{"compound": "cleavage of the Si–Ge bond by aqueous HF2⁻ in the SiH2F-GeH3 cluster model of SiGe", "system": "associative pathway, 3 additional explicit waters, etchant concentration 1 mol/L", "method": "LC-ωPBE-D3(BJ)/SMD//B3LYP-D4", "remark": "this method missed its lab check", "G_rel of the reactant complex (RC) at 25 °C, with the infinitely separated reactants set to zero [kJ/mol]": 25.9, "ΔG for forming the first intermediate, an adduct, from the separate reactants at 25 °C [kJ/mol]": 13.5, "Gibbs energy of the Si–Ge cleavage transition state (TS2) at 25 °C measured from the reactants at infinite separation [kJ/mol]": 67.6, "ΔG(IM2) relative to isolated reactants (bond cleaved, new group on central atom, T = 25 °C) [kJ/mol]": 64.0, "Gibbs energy at 25 °C of the third activated complex (formation of the Si–F bond and transfer of hydrogen) taking the separated reactants as zero [kJ/mol]": 68.0, "free energy of the third intermediate, with the bond cleaved and a new group attached to the centre, with respect to the isolated reactants at 25 °C [kJ/mol]": 47.8}
{"compound": "the aqueous cleavage of the Si-Ge bond of SiH2(GeH3)-GeH3 (a cluster model of SiGe) by HCl", "system": "3 further explicit waters, etchant at 1 mol/L, its parts already together, direct path with no adduct", "method": "ωB97M-V/C-PCM//B3LYP-D4", "remark": "this method missed its lab check", "G_rel of the reactant complex (RC) at 25 °C, with the infinitely separated reactants set to zero [kJ/mol]": 48.9, "intermediate free energy referenced to the free reactants (bond broken, entering group bonded to the centre, 25 °C) [kJ/mol]": 121.3, "relative free energy of the product complex (PC) at 25 °C, with the sum of the isolated reactants set to zero [kJ/mol]": -16.3}
{"compound": "H3PO4-aided aqueous reaction of water with the SiO2 model cluster Si(OH)2F-OSiH3 that breaks the Si–O bond", "system": "associative pathway, 3 additional explicit waters, etchant concentration 1 mol/L", "method": "ωB97M-V/C-PCM//B3LYP-D4", "remark": "this method missed its lab check", "G_rel of the reactant complex (RC) at 25 °C, with the infinitely separated reactants set to zero [kJ/mol]": 39.6, "free energy of the Si–O bond-forming transition state TS1 relative to the isolated reactants at 25 °C [kJ/mol]": 49.3, "ΔG for forming the first intermediate, an adduct, from the separate reactants at 25 °C [kJ/mol]": 57.4, "ΔG of TS2 vs. separated reactants (H transfer, 25 °C) [kJ/mol]": 51.0, "free energy of intermediate 2 (an adduct) with respect to the isolated reactants at 25 °C [kJ/mol]": 57.9, "ΔG(TS3, H transfer) vs. separated reactants at 25 °C [kJ/mol]": 62.4}
{"compound": "hydrolysis of the Ge–Ge bond in the SiGe cluster model GeH(SiH3)2-GeH3 in aqueous solution", "system": "3 additional explicit water molecules, pure water, direct pathway without an adduct", "method": "PBE0-D3(BJ)/SMD//B3LYP-D4", "remark": "this method missed its lab check", "G_rel of the reactant complex (RC) at 25 °C, with the infinitely separated reactants set to zero [kJ/mol]": 19.2, "Gibbs free energy of the first transition state (Ge-O bond formation and Ge-Ge bond cleavage) relative to the separated reactants at 25 °C [kJ/mol]": 184.9, "intermediate free energy referenced to the free reactants (bond broken, entering group bonded to the centre, 25 °C) [kJ/mol]": 173.7, "relative free energy of the product complex (PC) at 25 °C, with the sum of the isolated reactants set to zero [kJ/mol]": 58.0}
{"compound": "the aqueous cleavage of the Si-O bond of Si(OH)F2-OSiH3 (a cluster model of SiO2) by F⁻", "system": "no further explicit waters, etchant at 1 mol/L, associative path", "method": "PBE0-D3(BJ)/SMD//B3LYP-D4", "remark": "this method missed its lab check; with so few waters the separated reactants lie too high, so the etchant seems too reactive", "G_rel of the reactant complex (RC) at 25 °C, with the infinitely separated reactants set to zero [kJ/mol]": -66.1, "free energy of TS1 (Si–F formation with H transfer) relative to the isolated reactants at 25 °C [kJ/mol]": -29.7, "ΔG_IM relative to the sum of the isolated reactants (adduct intermediate, T = 25 °C) [kJ/mol]": -91.9, "relative Gibbs energy of TS2 (Si-O cleavage and H transfer, 25 °C, separated reactants = 0) [kJ/mol]": -3.9, "relative free energy of the product complex (PC) at 25 °C, with the sum of the isolated reactants set to zero [kJ/mol]": -54.9}
{"compound": "the aqueous oxidation of the Si-H bond of Si(OH)-H on an edge of a ten-atom cage cut from silicon and capped with H, as on a (100) face (a cluster model of silicon) by HO2⁻", "system": "3 further explicit waters, etchant at 1 mol/L, multistep oxidation", "method": "ωB97M-V/C-PCM//B3LYP-D4", "remark": "this method missed its lab check", "G_rel of the reactant complex (RC) at 25 °C, with the infinitely separated reactants set to zero [kJ/mol]": -17.4, "free energy of the Si–O bond-forming transition state TS1 relative to the isolated reactants at 25 °C [kJ/mol]": 15.3, "ΔG_IM relative to the sum of the isolated reactants (adduct intermediate, T = 25 °C) [kJ/mol]": -12.9, "relative free energy of the product complex (PC) at 25 °C, with the sum of the isolated reactants set to zero [kJ/mol]": -452.5}
{"compound": "the aqueous cleavage of the Si-Si bond of Si(OSiH3)2(SiH3)-SiH3 (a cluster model of silicon under its native oxide) by F⁻", "system": "3 further explicit waters, etchant at 1 mol/L, associative path", "method": "LC-ωPBE-D3(BJ)/SMD//B3LYP-D4", "remark": "this method missed its lab check", "G_rel of the reactant complex (RC) at 25 °C, with the infinitely separated reactants set to zero [kJ/mol]": 34.9, "ΔG for forming the first intermediate, an adduct, from the separate reactants at 25 °C [kJ/mol]": 36.6, "Gibbs energy change from the separated reactants to transition state 2 (Si–Si bond scission) at 25 °C [kJ/mol]": 68.1, "ΔG(IM2) relative to isolated reactants (bond cleaved, new group on central atom, T = 25 °C) [kJ/mol]": 64.5, "ΔG(TS3, H transfer) vs. separated reactants at 25 °C [kJ/mol]": 76.2, "relative free energy of the product complex (PC) at 25 °C, with the sum of the isolated reactants set to zero [kJ/mol]": -71.2}
{"compound": "the aqueous cleavage of the Si-N bond of Si(NHSiH3)(OSiH3)(OH)-NHSiH3 (a cluster model of silicon oxynitride) by HF with H3O⁺", "system": "3 further explicit waters, etchant at 1 mol/L, its parts already together, associative path", "method": "PBE0-D3(BJ)/SMD//B3LYP-D4", "remark": "this method missed its lab check", "G_rel of the reactant complex (RC) at 25 °C, with the infinitely separated reactants set to zero [kJ/mol]": 11.9, "free energy of TS1 (Si–F formation with H transfer) relative to the isolated reactants at 25 °C [kJ/mol]": 34.0, "ΔG for forming the first intermediate, an adduct, from the separate reactants at 25 °C [kJ/mol]": -5.0, "free energy of intermediate 2 (an adduct) with respect to the isolated reactants at 25 °C [kJ/mol]": -5.3, "ΔG of TS2 vs. separated reactants (H transfer, 25 °C) [kJ/mol]": -6.2, "free energy of adduct intermediate IM3 with respect to the isolated reactants at 25 °C [kJ/mol]": -24.8}
{"compound": "aqueous cleavage of the Hf-O bond of Hf(OH)3-OAl(OH)2(H2O) (a cluster model of doped or mixed HfO2) by HCl", "system": "3 extra explicit H2O, [preassociated etchant] = 1 M, via initial coordination of the entering group to the metal", "method": "PBE0-D3(BJ)/SMD//B3LYP-D4", "remark": "this method missed its lab check; includes the metal's uptake of water; the metal may hold too few waters; forms with a further bridge, which can be much lower, were left out", "G_rel of the reactant complex (RC) at 25 °C, with the infinitely separated reactants set to zero [kJ/mol]": -86.3, "free energy of the Hf–Cl bond-forming transition state TS1 relative to the isolated reactants at 25 °C [kJ/mol]": -51.1, "intermediate free energy referenced to the free reactants (bond not yet broken, entering group other than water bonded to the metal, 25 °C) [kJ/mol]": -93.7, "Gibbs energy of the Hf–O cleavage transition state (TS2) at 25 °C measured from the reactants at infinite separation [kJ/mol]": -35.6, "relative free energy of the product complex (PC) at 25 °C, with the sum of the isolated reactants set to zero [kJ/mol]": -84.0}
{"compound": "aq. H2O2 oxidation of GaCl2(H2O)-SbH2 (Ga-Sb bond, GaSb cluster model)", "system": "stepwise oxidative pathway, 1 M etchant, 3 added explicit waters", "method": "LC-ωPBE-D3(BJ)/SMD//B3LYP-D4", "remark": "this method missed its lab check; includes the metal's uptake of water; the metal may hold too few waters", "G_rel of the reactant complex (RC) at 25 °C, with the infinitely separated reactants set to zero [kJ/mol]": 6.1, "Gibbs energy of the first transition state relative to the separated reactants (Sb-O forms, O-O breaks and 4 H transfers, 25 °C) [kJ/mol]": 125.0, "Gibbs energy of the intermediate relative to the separated reactants (with the bond whole and no new group other than water on the metal after the oxidant has split, 25 °C) [kJ/mol]": -277.9, "Gibbs energy of the second transition state relative to the separated reactants (Ga-O forms and Ga-Sb breaks, 25 °C) [kJ/mol]": -265.8, "relative free energy of the product complex (PC) at 25 °C, with the sum of the isolated reactants set to zero [kJ/mol]": -346.0}
{"compound": "In–N bond cleavage in In(OH)2(H2O)-NHIn(OH)2(H2O) (a cluster model of InN) by H3PO4 in aqueous solution", "system": "microsolvated by 3 extra waters, 1 mol/L etchant, metal binds the entering ligand first", "method": "r²SCAN-D4/SMD//B3LYP-D4", "remark": "this method missed its lab check; includes the metal's uptake of water; the metal may hold too few waters; forms with a further bridge, which can be much lower, were left out", "G_rel of the reactant complex (RC) at 25 °C, with the infinitely separated reactants set to zero [kJ/mol]": -91.0, "free energy of the In–O bond-forming transition state TS1 relative to the isolated reactants at 25 °C [kJ/mol]": -54.9, "Gibbs free energy at 25 °C of intermediate Int1 (after the metal binds a new ligand other than water, before bond cleavage) referenced to the infinitely separated reactants [kJ/mol]": -103.7, "ΔG(separated reactants → transition state 2) for forming the In–O bond at 25 °C [kJ/mol]": -74.3, "Gibbs free energy of the second intermediate (bond intact, new non-water ligand on the metal) relative to the separated reactants at 25 °C [kJ/mol]": -94.1, "ΔG(TS3, In–N cleavage + H transfer) vs. separated reactants at 25 °C [kJ/mol]": -28.4}
{"compound": "Si–O bond cleavage in SiF3-OSiH3 (a cluster model of SiO2) by H3PO4 in aqueous solution", "system": "associative pathway, 3 additional explicit waters, etchant concentration 1 mol/L", "method": "ωB97M-V/C-PCM//B3LYP-D4", "remark": "this method missed its lab check", "G_rel of the reactant complex (RC) at 25 °C, with the infinitely separated reactants set to zero [kJ/mol]": 24.6, "ΔG for forming the first intermediate, an adduct, from the separate reactants at 25 °C [kJ/mol]": 26.9, "ΔG(separated reactants → transition state 2) for forming the Si–O bond at 25 °C [kJ/mol]": 25.3, "free energy of intermediate 2 (an adduct) with respect to the isolated reactants at 25 °C [kJ/mol]": 14.1, "free energy of adduct intermediate IM3 with respect to the isolated reactants at 25 °C [kJ/mol]": 24.5, "ΔG(separated reactants → TS4) at 25 °C (H transfer with Si–O bond breaking) [kJ/mol]": 56.8}
{"compound": "solution-phase oxidation by HO2⁻ of the Si–Si linkage in Si(SiH3)2(OH)–SiH3 (a cluster mimicking silicon, with water as solvent)", "system": "stepwise oxidative pathway, 1 M etchant, 2 added explicit waters", "method": "r²SCAN-D4/SMD//B3LYP-D4", "remark": "this method missed its lab check", "G_rel of the reactant complex (RC) at 25 °C, with the infinitely separated reactants set to zero [kJ/mol]": -13.2, "free energy of the Si–O bond-forming transition state TS1 relative to the isolated reactants at 25 °C [kJ/mol]": 16.7, "ΔG_IM relative to the sum of the isolated reactants (adduct intermediate, T = 25 °C) [kJ/mol]": -4.0, "Gibbs free energy of TS2 (Si–O formation, Si–Si and O–O cleavage, H transfer) relative to the separated reactants at 25 °C [kJ/mol]": -13.6, "relative free energy of the product complex (PC) at 25 °C, with the sum of the isolated reactants set to zero [kJ/mol]": -521.9}
{"compound": "cleavage of the Si–Cl bond in Si(SiH3)3–Cl (a cluster model of halogen-etched silicon) by NH3 in aqueous solution", "system": "associative pathway, 3 additional explicit waters, etchant concentration 1 mol/L", "method": "DLPNO-CCSD(T)/CBS//B3LYP-D4 plus ωB97M-V/SMD solvation", "remark": "this method missed its lab check", "G_rel of the reactant complex (RC) at 25 °C, with the infinitely separated reactants set to zero [kJ/mol]": 31.5, "free energy of the Si–N bond-forming transition state TS1 relative to the isolated reactants at 25 °C [kJ/mol]": 42.6, "ΔG_IM relative to the sum of the isolated reactants (adduct intermediate, T = 25 °C) [kJ/mol]": 12.7}
{"compound": "Al–O bond cleavage in Al(OH)2(H2O)-OAl(OH)2(H2O) (a cluster model of Al2O3) by H2SO4 in aqueous solution", "system": "3 extra explicit H2O, [preassociated etchant] = 1 M, via initial coordination of the entering group to the metal", "method": "ωB97M-V/SMD//B3LYP-D4", "remark": "this method missed its lab check; includes the metal's uptake of water; the metal may hold too few waters; forms with a further bridge, which can be much lower, were left out", "G_rel of the reactant complex (RC) at 25 °C, with the infinitely separated reactants set to zero [kJ/mol]": -31.2, "intermediate free energy referenced to the free reactants (bond not yet broken, entering group other than water bonded to the metal, 25 °C) [kJ/mol]": -103.0, "ΔG‡ of TS2 (Al–O scission with 2 H transfers, 25 °C) measured from the separated reactants [kJ/mol]": -33.9, "relative free energy of the product complex (PC) at 25 °C, with the sum of the isolated reactants set to zero [kJ/mol]": -52.3}
{"compound": "the aqueous cleavage of the Si-O bond of Si(OH)3-OZr(OH)3 (a cluster model of a silicate of Zr) by HF2⁻", "system": "3 further explicit waters, etchant at 1 mol/L, associative path", "method": "ωB97M-V/SMD//B3LYP-D4", "remark": "this method missed its lab check; includes the metal's uptake of water; the metal may hold too few waters; forms with a further bridge, which can be much lower, were left out", "G_rel of the reactant complex (RC) at 25 °C, with the infinitely separated reactants set to zero [kJ/mol]": -47.4, "free energy of the Si–F bond-forming transition state TS1 relative to the isolated reactants at 25 °C [kJ/mol]": -15.2, "ΔG for forming the first intermediate, an adduct, from the separate reactants at 25 °C [kJ/mol]": -21.3, "ΔG of TS2 vs. separated reactants (H transfer, 25 °C) [kJ/mol]": -1.6, "free energy of intermediate 2 (an adduct) with respect to the isolated reactants at 25 °C [kJ/mol]": -22.8, "Gibbs energy ΔG of the Si–O bond-breaking transition state TS3 at 25 °C referenced to infinitely separated reactants [kJ/mol]": -20.5}
{"compound": "hydrolytic Sn–N bond cleavage with H3O⁺ in acidic aqueous solution (oxidised tin nitride surface modelled as a Sn(OH)3-NHSn(OH)3 cluster)", "system": "1 M etchant, +3 explicit H2O, hydrolytic cleavage", "method": "LC-ωPBE-D3(BJ)/SMD//B3LYP-D4", "remark": "this method missed its lab check; includes the metal's uptake of water; the metal may hold too few waters; forms with a further bridge, which can be much lower, were left out", "G_rel of the reactant complex (RC) at 25 °C, with the infinitely separated reactants set to zero [kJ/mol]": -92.2, "relative free energy of the product complex (PC) at 25 °C, with the sum of the isolated reactants set to zero [kJ/mol]": -93.1}
{"compound": "wet-etch step in which aqueous F⁻ breaks the Si-Ge bond of the SiGe cluster model Si(SiH3)2(OH)-GeH3", "system": "associative pathway, 3 additional explicit waters, etchant concentration 1 mol/L", "method": "PBE0-D3(BJ)/SMD//B3LYP-D4", "remark": "this method missed its lab check", "G_rel of the reactant complex (RC) at 25 °C, with the infinitely separated reactants set to zero [kJ/mol]": 14.1, "free energy of the Si–F bond-forming transition state TS1 relative to the isolated reactants at 25 °C [kJ/mol]": 53.6, "ΔG for forming the first intermediate, an adduct, from the separate reactants at 25 °C [kJ/mol]": 31.5, "ΔG(IM2) relative to isolated reactants (bond cleaved, new group on central atom, T = 25 °C) [kJ/mol]": 31.8, "ΔG(TS3, H transfer) vs. separated reactants at 25 °C [kJ/mol]": 49.2, "relative free energy of the product complex (PC) at 25 °C, with the sum of the isolated reactants set to zero [kJ/mol]": -25.2}
{"compound": "acetic acid-assisted cleavage of the Si-Si bond in the Si model cluster Si(OH)3-SiH3 by HF in water", "system": "explicit solvation by 3 extra waters, 1 molar etchant in preassociated form, associative channel", "method": "ωB97M-V/C-PCM//B3LYP-D4", "remark": "this method missed its lab check", "G_rel of the reactant complex (RC) at 25 °C, with the infinitely separated reactants set to zero [kJ/mol]": 15.3, "free energy of the Si–F bond-forming transition state TS1 relative to the isolated reactants at 25 °C [kJ/mol]": 57.1, "ΔG_IM relative to the sum of the isolated reactants (adduct intermediate, T = 25 °C) [kJ/mol]": 42.6, "free-energy change at 25 °C on going from the separated reactants to the second transition state (in which Si–Si breaks and H is transferred) [kJ/mol]": 78.5, "relative free energy of the product complex (PC) at 25 °C, with the sum of the isolated reactants set to zero [kJ/mol]": -120.6}
{"compound": "Ga–N bond cleavage in GaCl2(H2O)-NH2 (a cluster model of GaN) by HCl in aqueous solution", "system": "3 extra explicit H2O, [preassociated etchant] = 1 M, via initial coordination of the entering group to the metal", "method": "LC-ωPBE-D3(BJ)/SMD//B3LYP-D4", "remark": "this method missed its lab check; includes the metal's uptake of water; the metal may hold too few waters", "G_rel of the reactant complex (RC) at 25 °C, with the infinitely separated reactants set to zero [kJ/mol]": -7.6, "free energy of the Ga–Cl bond-forming transition state TS1 relative to the isolated reactants at 25 °C [kJ/mol]": 20.6, "intermediate free energy referenced to the free reactants (bond not yet broken, entering group other than water bonded to the metal, 25 °C) [kJ/mol]": -13.0, "relative Gibbs energy of TS2 (Ga-N cleavage and H transfer, 25 °C, separated reactants = 0) [kJ/mol]": 41.3, "relative free energy of the product complex (PC) at 25 °C, with the sum of the isolated reactants set to zero [kJ/mol]": -29.3}
{"compound": "Si-Si bond cleavage by aqueous HF in the Si(GeH3)2(OH)-SiH3 cluster model of SiGe", "system": "associative pathway, 3 additional explicit waters, etchant concentration 1 mol/L", "method": "PBE0-D3(BJ)/SMD//B3LYP-D4", "remark": "this method missed its lab check", "G_rel of the reactant complex (RC) at 25 °C, with the infinitely separated reactants set to zero [kJ/mol]": 14.3, "Gibbs energy change at 25 °C on going from the separated reactants to transition state 1 (Si-F formation accompanied by 2 H transfers) [kJ/mol]": 61.1, "ΔG_IM relative to the sum of the isolated reactants (adduct intermediate, T = 25 °C) [kJ/mol]": 56.8, "ΔG‡ of TS2 for Si–Si scission with 2 H transfers at 25 °C, measured from the separated reactants [kJ/mol]": 99.2, "relative free energy of the product complex (PC) at 25 °C, with the sum of the isolated reactants set to zero [kJ/mol]": -65.8}
{"compound": "combined attack of HF(aq) and H3O⁺(aq) that cleaves the Si–N bond in silicon nitride modeled as the cluster Si(NHSiH3)2(NH2)-NHSiH3", "system": "explicit solvation by 3 extra waters, 1 molar etchant in preassociated form, associative channel", "method": "r²SCAN-D4/SMD//B3LYP-D4", "remark": "this method missed its lab check", "G_rel of the reactant complex (RC) at 25 °C, with the infinitely separated reactants set to zero [kJ/mol]": -24.5, "Gibbs energy change at 25 °C on going from the separated reactants to transition state 1 (Si-F formation accompanied by 3 H transfers) [kJ/mol]": -5.1, "ΔG for forming the first intermediate, an adduct, from the separate reactants at 25 °C [kJ/mol]": -55.9, "free energy of intermediate 2 (an adduct) with respect to the isolated reactants at 25 °C [kJ/mol]": -72.5, "Gibbs energy ΔG of the Si–N bond-breaking transition state TS3 at 25 °C referenced to infinitely separated reactants [kJ/mol]": -39.5, "relative free energy of the product complex (PC) at 25 °C, with the sum of the isolated reactants set to zero [kJ/mol]": -104.7}
{"compound": "the aqueous cleavage of the Hf-O bond of Hf(OH)3-OHf(OH)3 (a cluster model of HfO2) by OH⁻", "system": "3 further explicit waters, etchant at 1 mol/L, hydrolysis", "method": "PBE0-D3(BJ)/SMD//B3LYP-D4", "remark": "this method missed its lab check; includes the metal's uptake of water; the metal may hold too few waters; forms with a further bridge, which can be much lower, were left out", "G_rel of the reactant complex (RC) at 25 °C, with the infinitely separated reactants set to zero [kJ/mol]": -114.5, "Gibbs energy of activation Δ‡G from separated reactants (hafnium–oxygen bond cleavage, T = 25 °C) [kJ/mol]": -65.9, "relative free energy of the product complex (PC) at 25 °C, with the sum of the isolated reactants set to zero [kJ/mol]": -69.0}
{"compound": "aqueous cleavage of the Si-Si bond of SiF-Si at a corner of a ten-atom cage cut from silicon and capped with H, as on a (111) face (a cluster model of silicon) by F⁻", "system": "associative pathway, 3 additional explicit waters, etchant concentration 1 mol/L", "method": "r²SCAN-D4/SMD//B3LYP-D4", "remark": "this method missed its lab check", "G_rel of the reactant complex (RC) at 25 °C, with the infinitely separated reactants set to zero [kJ/mol]": 32.8, "ΔG for forming the first intermediate, an adduct, from the separate reactants at 25 °C [kJ/mol]": 23.1, "ΔG(IM2) relative to isolated reactants (bond cleaved, new group on central atom, T = 25 °C) [kJ/mol]": 62.5, "free energy of the third intermediate, with the bond cleaved and a new group attached to the centre, with respect to the isolated reactants at 25 °C [kJ/mol]": 64.2, "Gibbs free energy of the fourth transition state (H transfer) relative to the separated reactants at 25 °C [kJ/mol]": 57.0, "relative free energy of the product complex (PC) at 25 °C, with the sum of the isolated reactants set to zero [kJ/mol]": -60.5}
{"compound": "acid hydrolysis of the B–N bond in the SiBN cluster model B(OH)2-NHSiH3 by aqueous H3O⁺", "system": "associative pathway, 3 additional explicit waters, etchant concentration 1 mol/L", "method": "PBE0-D3(BJ)/SMD//B3LYP-D4", "remark": "this method missed its lab check", "G_rel of the reactant complex (RC) at 25 °C, with the infinitely separated reactants set to zero [kJ/mol]": 26.0, "free energy of the B–O bond-forming transition state TS1 relative to the isolated reactants at 25 °C [kJ/mol]": 53.9, "ΔG for forming the first intermediate, an adduct, from the separate reactants at 25 °C [kJ/mol]": 19.3, "free energy of intermediate 2 (an adduct) with respect to the isolated reactants at 25 °C [kJ/mol]": 28.2, "Gibbs energy ΔG of the B–N bond-breaking transition state TS3 at 25 °C referenced to infinitely separated reactants [kJ/mol]": 40.4, "relative free energy of the product complex (PC) at 25 °C, with the sum of the isolated reactants set to zero [kJ/mol]": -21.1}
{"compound": "the aqueous cleavage of the Si-H bond of Si(OSiH3)3-H (a cluster model of silicon's native oxide) by HF with acetic acid", "system": "3 further explicit waters, etchant at 1 mol/L, its parts already together, associative path", "method": "PBE0-D3(BJ)/SMD//B3LYP-D4", "remark": "this method missed its lab check", "G_rel of the reactant complex (RC) at 25 °C, with the infinitely separated reactants set to zero [kJ/mol]": 33.5, "free energy of the Si–F bond-forming transition state TS1 relative to the isolated reactants at 25 °C [kJ/mol]": 63.8, "ΔG_IM relative to the sum of the isolated reactants (adduct intermediate, T = 25 °C) [kJ/mol]": 53.7, "ΔG‡ of TS2 (Si–H scission with H transfer, 25 °C) measured from the separated reactants [kJ/mol]": 76.9, "relative free energy of the product complex (PC) at 25 °C, with the sum of the isolated reactants set to zero [kJ/mol]": -56.6}
{"compound": "the aqueous cleavage of the Ge-H bond of GeH2(GeH3)-H (a cluster model of germanium) by water", "system": "3 further explicit waters, in pure water, direct path with no adduct", "method": "ωB97M-V/SMD//B3LYP-D4", "remark": "this method missed its lab check", "G_rel of the reactant complex (RC) at 25 °C, with the infinitely separated reactants set to zero [kJ/mol]": 21.6, "free energy change at 25 °C from the separate reactants to the transition state for Ge-O bond making, Ge-H bond breaking and 4 H transfers [kJ/mol]": 189.3, "relative free energy of the product complex (PC) at 25 °C, with the sum of the isolated reactants set to zero [kJ/mol]": 20.6}
{"compound": "the aqueous oxidation of the Si-Si bond of SiH2(OH)-Si(SiH3)2GeH3 (a cluster model of SiGe) by peracetic acid", "system": "3 further explicit waters, etchant at 1 mol/L, multistep oxidation", "method": "PBE0-D3(BJ)/SMD//B3LYP-D4", "remark": "this method missed its lab check", "G_rel of the reactant complex (RC) at 25 °C, with the infinitely separated reactants set to zero [kJ/mol]": 17.4, "free energy of TS1 (Si–O formation with H transfer) relative to the isolated reactants at 25 °C [kJ/mol]": 81.4, "ΔG_IM relative to the sum of the isolated reactants (adduct intermediate, T = 25 °C) [kJ/mol]": 65.0, "G(TS2) − G(separated reactants) at 25 °C (TS2: Si–O formation, Si–Si and O–O cleavage) [kJ/mol]": 70.5, "relative free energy of the product complex (PC) at 25 °C, with the sum of the isolated reactants set to zero [kJ/mol]": -465.1}
{"compound": "aqueous cleavage of the Si-Si bond of SiH3-SiH3 (a cluster model of silicon) by acid hydrolysis with H3O⁺", "system": "3 additional explicit water molecules, 1 M etchant, direct pathway without adduct formation", "method": "ωB97M-V/SMD//B3LYP-D4", "remark": "this method missed its lab check; probably too high, as the hydronium must stay beside the bond", "G_rel of the reactant complex (RC) at 25 °C, with the infinitely separated reactants set to zero [kJ/mol]": 33.0, "ΔG(separated reactants → TS, 25 °C) for concerted Si–O formation, Si–Si cleavage and 2 H transfers [kJ/mol]": 172.5, "relative free energy of the product complex (PC) at 25 °C, with the sum of the isolated reactants set to zero [kJ/mol]": -32.0}
{"compound": "the aqueous cleavage of the Zr-O bond of ZrF3-OZr(OH)3 (a cluster model of ZrO2) by F⁻", "system": "3 further explicit waters, etchant at 1 mol/L, a path on which the metal first binds the new group", "method": "ωB97M-V/C-PCM//B3LYP-D4", "remark": "this method missed its lab check; includes the metal's uptake of water; the metal may hold too few waters; forms with a further bridge, which can be much lower, were left out", "G_rel of the reactant complex (RC) at 25 °C, with the infinitely separated reactants set to zero [kJ/mol]": -126.4, "free energy of the Zr–F bond-forming transition state TS1 relative to the isolated reactants at 25 °C [kJ/mol]": -103.1, "intermediate free energy referenced to the free reactants (bond not yet broken, entering group other than water bonded to the metal, 25 °C) [kJ/mol]": -210.8, "Gibbs energy of the Zr–O cleavage transition state (TS2) at 25 °C measured from the reactants at infinite separation [kJ/mol]": -129.5, "relative free energy of the product complex (PC) at 25 °C, with the sum of the isolated reactants set to zero [kJ/mol]": -154.9}
{"compound": "aqueous cleavage of the In-N bond of [In(OH)3-NH2]⁻ (a cluster model of InN in an alkali) by H2O2 (keeping its O-O bond)", "system": "microsolvated by 3 extra waters, 1 mol/L etchant, metal binds the entering ligand first", "method": "ωB97M-V/SMD//B3LYP-D4", "remark": "this method missed its lab check; includes the metal's uptake of water; the metal may hold too few waters", "G_rel of the reactant complex (RC) at 25 °C, with the infinitely separated reactants set to zero [kJ/mol]": -61.0, "Gibbs energy change at 25 °C on going from the separated reactants to transition state 1 (In-O formation accompanied by 2 H transfers) [kJ/mol]": -42.5, "intermediate free energy referenced to the free reactants (bond not yet broken, entering group other than water bonded to the metal, 25 °C) [kJ/mol]": -62.7, "Gibbs energy of the In–N cleavage transition state (TS2) at 25 °C measured from the reactants at infinite separation [kJ/mol]": -27.9, "relative free energy of the product complex (PC) at 25 °C, with the sum of the isolated reactants set to zero [kJ/mol]": -36.8}
{"compound": "attack by water, facilitated by aqueous H2PO4⁻, that cleaves the Si–N linkage of a Si(NH2)2(OH)-NHSiH3 cluster representing silicon nitride", "system": "associative pathway, 3 additional explicit waters, etchant concentration 1 mol/L", "method": "PBE0-D3(BJ)/SMD//B3LYP-D4", "remark": "this method missed its lab check", "G_rel of the reactant complex (RC) at 25 °C, with the infinitely separated reactants set to zero [kJ/mol]": -4.0, "free energy of the Si–O bond-forming transition state TS1 relative to the isolated reactants at 25 °C [kJ/mol]": 23.0, "ΔG for forming the first intermediate, an adduct, from the separate reactants at 25 °C [kJ/mol]": -34.2, "Gibbs free energy of TS2 (2 H transfers) relative to the separated reactants at 25 °C [kJ/mol]": -5.6, "free energy of intermediate 2 (an adduct) with respect to the isolated reactants at 25 °C [kJ/mol]": -40.6, "relative Gibbs energy of the third transition state (Si-O bond formation, 25 °C, separated reactants = 0) [kJ/mol]": 2.5}